DFT results

Si–N hydrolysis of SiH(NH₂)₂-NHSiH₃ (H-rich nitride/polysilazane cluster model) in pure water (associative pathway in pure water, 3 extra explicit H2O) was studied in DLPNO-CCSD(T)/CBS//B3LYP-D4 plus ωB97M-V/SMD solvation (remark: this method missed its lab check; ωB97M-V's Si-N barriers are far below those from measured etch rates), where its Δ‡G at 25 °C (greatest increase from the reactants or any preceding local minimum) equals 83.1 kJ/mol and its log₁₀(k_TST/s⁻¹) per bond (pure H₂O, 25 °C) equals -1.8.
H₂SO₄-induced splitting of WO₂(OH)-OWO₂OH (WO₃ model cluster) at its W–O bond under aqueous conditions (3 extra explicit H2O, [preassociated etchant] = 1 M, via initial coordination of the entering group to the metal) was studied in ωB97M-V/C-PCM//B3LYP-D4 (remark: this method missed its lab check; a lower path may exist; the metal has fewer neighbors than in many solids, so may react far more easily than its film; the metal may hold too few waters; ωB97M-V's barriers on metals are below measured ones; forms with a further bridge, which can be much lower, were left out), where its Δ‡G at 25 °C (greatest increase from the reactants or any preceding local minimum) equals 50.6 kJ/mol and its decadic logarithm of the Eyring–Polanyi rate per bond in s⁻¹ at 25 °C with the pre-formed etchant complex at 1 mol dm⁻³ equals 3.9.
Within r2SCAN-D4/SMD//B3LYP-D4, the Si-H cleavage reaction between the OH⁻ anion and SiGe in aqueous media (cluster model: Si(GeH₃)(OH)₂-H) (3 additional explicit H₂O, etchant at 1 mol L⁻¹, associative reaction path) (remark: this method missed its lab check) is found to have a Δ‡G at 25 °C (greatest increase from the reactants or any preceding local minimum) of 50.2 kJ/mol and a decadic logarithm of the Eyring–Polanyi rate per bond in s⁻¹ at 25 °C with etchant at 1 mol dm⁻³ of 4.0.
the aqueous cleavage of the Si-C bond of Si(OH)3-CH2SiH3 (a cluster model of SiC or SiCO) by acid hydrolysis with H3O⁺ (2 further explicit waters, etchant at 1 mol/L, an alternative to the lowest path found, direct path with no adduct) was studied in DLPNO-CCSD(T)/CBS//B3LYP-D4 plus ωB97M-V/SMD solvation (remark: this method missed its lab check; probably too high, as the hydronium must stay beside the bond), where its Δ‡G at 25 °C (greatest increase from the reactants or any preceding local minimum) equals 155.7 kJ/mol.
Within ωB97M-V/C-PCM//B3LYP-D4, aqueous Ti–N bond cleavage by HF and H₃O⁺ in the Ti(OH)₃-NHTi(OH)₃ cluster model of an oxidized titanium nitride surface (3 extra explicit H2O, [preassociated etchant] = 1 M, via initial coordination of the entering group to the metal) (remark: this method missed its lab check; the metal has fewer neighbors than in many solids, so may react far more easily than its film; the metal may hold too few waters; ωB97M-V's barriers on metals are below measured ones; forms with a further bridge, which can be much lower, were left out) is found to have a Δ‡G at 25 °C (greatest increase from the reactants or any preceding local minimum) of 17.5 kJ/mol and a decadic logarithm of the Eyring–Polanyi rate per bond in s⁻¹ at 25 °C with the pre-formed etchant complex at 1 mol dm⁻³ of 9.7.
Within PBE0-D3(BJ)/SMD//B3LYP-D4, Si(CH₃)₃-OSi(OH)₃ (a model compound for silanized oxides or low-k films) undergoing Si–O cleavage by HF₂⁻ in aqueous medium (3 additional explicit H₂O, etchant at 1 mol L⁻¹, associative reaction path) (remark: this method missed its lab check) is found to have a Δ‡G at 25 °C (greatest increase from the reactants or any preceding local minimum) of 91.0 kJ/mol and a decadic logarithm of the Eyring–Polanyi rate per bond in s⁻¹ at 25 °C with etchant at 1 mol dm⁻³ of -3.2.
Within LC-ωPBE-D3(BJ)/SMD//B3LYP-D4, acid hydrolysis of the Sn–O bond in the SnO₂ cluster model Sn(OH)₃-OSn(OH)₃ by aqueous H₃O⁺ (hydrolytic pathway, 1 M etchant, 3 added explicit waters) (remark: this method missed its lab check; the metal has fewer neighbors than in many solids, so may react far more easily than its film; the metal may hold too few waters; ωB97M-V's barriers on metals are below measured ones; forms with a further bridge, which can be much lower, were left out) is found to have a Δ‡G at 25 °C (greatest increase from the reactants or any preceding local minimum) of 48.4 kJ/mol and a decadic logarithm of the Eyring–Polanyi rate per bond in s⁻¹ at 25 °C with etchant at 1 mol dm⁻³ of 4.3.
Within ωB97M-V/SMD//B3LYP-D4, the aqueous cleavage of the Y-O bond of Y(OH)2(H2O)-OSi(OH)3 (a cluster model of a silicate of Y) by acid hydrolysis with H3O⁺ (hydrolytic pathway, 1 M etchant, 3 added explicit waters) (remark: this method missed its lab check; the metal has fewer neighbors than in many solids, so may react far more easily than its film; the metal may hold too few waters; ωB97M-V's barriers on metals are below measured ones; forms with a further bridge, which can be much lower, were left out) is found to have a Δ‡G at 25 °C (greatest increase from the reactants or any preceding local minimum) of 38.9 kJ/mol and a decadic logarithm of the Eyring–Polanyi rate per bond in s⁻¹ at 25 °C with etchant at 1 mol dm⁻³ of 6.0.